When orthorhombic Ti3GeC (Cmcm) is calculated with r²SCAN, the magnetic moment per atom is 0.00 μ_B/atom.
We ran r2SCAN+rVV10 on trigonal AgV2Se4 (P3m1) and found that its magnetic moment per atom is 0.00 μ_B/atom.
When cubic Ti2ReZn (Fm-3m) is calculated with r²SCAN, the magnetic moment per atom is 0.00 μ_B/atom.
When Sc4Se3S (Cmmm) is calculated with r²SCAN, the magnetic moment per atom is 0.00 μ_B/atom.
When orthorhombic NaOH is calculated with r2SCAN+rVV10, the magnetic moment per atom is 0.00 μ_B/atom.
We ran r²SCAN on PtAu (P4/nmm) and found that its magnetic moment per atom is 0.00 μ_B/atom.
When tetragonal ZrAu2 (I4/mmm) is calculated with r²SCAN (remark: the magnetic order is undecided), the magnetic moment per atom is 0.10 μ_B/atom.
When orthorhombic LuTiTaO6 (Pna2_1) is calculated with r²SCAN, the magnetic moment per atom is 0.00 μ_B/atom.
When tetragonal Cs3Ta(O2)4 (I-42m) is calculated with HSE, the magnetic moment per atom is 0.00 μ_B/atom.
When EuCu2O4 (I41/a) is calculated with r²SCAN, the magnetic moment per atom is 1.00 μ_B/atom.
When cubic Li2CuAl (F-43m) is calculated with r²SCAN, the magnetic moment per atom is 0.00 μ_B/atom.
We ran r2SCANh on orthorhombic Sc2Se3 (Fddd) and found that its magnetic moment per atom is 0.00 μ_B/atom.
We ran r²SCAN on SrZn2O3 (Cmc21) and found that its magnetic moment per atom is 0.00 μ_B/atom.
When monoclinic Sn2O3 (P2_1/c) is calculated with optB86b-vdW, the magnetic moment per atom is 0.00 μ_B/atom.
We ran r²SCAN on monoclinic Zr5Se (C2/m) and found that its magnetic moment per atom is 0.00 μ_B/atom.
We ran r²SCAN on monoclinic La2CuS4 (P2_1/c) and found that its magnetic moment per atom is 0.00 μ_B/atom.